We ran PBE0 on sulvanite (Cu3VS4) (at the r2SCAN geometry) and found that its calculated minimum direct band gap is 3.10 eV.
Measurements on BiOCl (P4/nmm) find a smallest direct gap of 3.5 eV (298 K, optical absorption). We ran QSGW with the vertex on tetragonal BiOCl (space group P4/nmm) (geometry from r2SCAN plus rVV10 nonlocal correlation) and found that its calculated minimum direct band gap is 4.82 eV.